We ran ωB97M-V//PBE0-D3(BJ) on the gas-phase reaction ScH3 + NH3 → ScH2(NH2) + H2 (remark: not checked against measurements; the reactants first form a complex; the barrier from the reactants' complex may be much higher) and found that its Δ‡H (one step, 298 K, from separated reactants) is -70.0 kJ/mol, its single-step activation free energy from separated reactants at 298 K and 1 bar is -29 kJ/mol, its single-step activation free energy from separated reactants at 500 K and 1 bar is -2 kJ/mol and its single-step activation free energy from separated reactants at 700 K and 1 bar is 25 kJ/mol. When the gas-phase reaction AlMe2(NHiPr) → AlHMe2 + HN=CMe2 is calculated with CCSD(T)//PBE0-D3(BJ) (remark: not checked against measurements; the saddle lies below the separated products), the ΔH^‡(298 K), single step is 140.3 kJ/mol. We ran PBE0-D3(BJ)//ωB97X-D3(BJ) on the gas-phase reaction Hf(CH3O)(MeCp)2(CH3) + SiH3OH → Hf(OSiH3)(CH3O)(MeCp)2 + CH4 (second reactant: a molecular model of a lone silanol, in its smallest model; surface modeled: silica) (remark: not checked against measurements) and found that its ΔH‡(298 K) relative to separated reactants on the singlet surface is 21.5 kJ/mol. We ran PBE0-D3(BJ) on the gas-phase reaction GaH3 + H2S → GaH2(SH) + H2 (remark: not checked against measurements; the barrier from the reactants' complex may be much higher) and found that its Δ‡H (one step, 298 K, from separated reactants) is 13.6 kJ/mol and its ΔS‡ (298 K, 1 bar), one step, relative to separated reactants is -129 J/(mol K).